formula, space group, method, remark, formation enthalpy [eV atom⁻¹], experiment
Ti3NbN4, No. 25, HSE06, doubtful: it includes the strain energy of another functional's geometry, -1.46, -
Al4PAsSb2, No. 8, PBEsol, -, -0.25, -
HgMg3STe3, No. 156, MS-B86bl, -, -0.83, -
Ba2MgCd3Sb4, C222, HSE06, -, -0.69, -
BSF, No. 11, rev-vdW-DF2, -, -1.50, -
NaMgAsO4, I-4, LDA, -, -2.11, -
Fr2TlInI6, Fm-3m, PBEsol+D3(BJ)-ATM+SOC, -, -1.23, -
WTa3Se4Te4, No. 156, LDA, -, -0.50, -
NaAcSeTe, No. 160, BEEF-vdW, -, -1.58, -
Ti2RhPtIn2, No. 187, SevenNet-l3i5 (machine-learned potential), -, -0.52, -
Ni2In, No. 227, MS-PBEl, -, -0.01, -
ZnGa2GeN4, No. 121, RPA@r2SCAN, -, -0.47, -
MnPt8, No. 139, PBEsol, -, -0.15, -
dipotassium pentafluoroaluminate (K2AlF5), No. 123, PET-MAD-S 1.6 (machine-learned potential), -, -3.55, -
Mg2HgSeTe2, Cm, HSE06, -, -0.87, -
Ti6AuTe2, No. 189, r2SCAN, -, -0.46, -
Mg3Cu2In, No. 123, OFR2, -, -0.07, -
In4P2AsSb, No. 160, r2SCAN+D4, -, -0.29, -
Cs4AuAgAs2, C2/m, PET-MAD-S 1.6 (machine-learned potential), -, -0.55, -
Ti3CoIr2Al6, No. 65, SCAN, doubtful: it includes the strain energy of another functional's geometry, -0.74, -
Sr2BiCl, No. 166, optB88-vdW, -, -1.63, -
Ta2TiB6, No. 191, SevenNet-0 (machine-learned potential), -, -0.86, -
Mg6TeS5, Pm, PBEsol, -, -1.30, -
Au3Cu, No. 123, HSE06, -, -0.05, Au3Cu (phase not stated): formation enthalpy -16.1 kJ/mol (298 K)
Li2RaPbSe4, I-42m, MS0, -, -1.14, -
Mo2BSi, P63/mmc, HSE06, doubtful: it includes the strain energy of another functional's geometry, -0.35, -
magnesium fluosilicate (MgSiF6), No. 225, RPA@r2SCAN, -, -3.56, -
Ba2LaBiO6, Fm-3m, r2SCAN, -, -2.57, -
Sc2Ru3In, No. 65, PET-MAD-S 1.6 (machine-learned potential), -, -0.43, -
WMoRh2, No. 123, r2SCAN, -, -0.17, -
HfTaPt4, No. 47, rev-vdW-DF2, doubtful: it includes the strain energy of another functional's geometry, -0.91, -
Y2RhGe, No. 38, HSE06, -, -1.00, -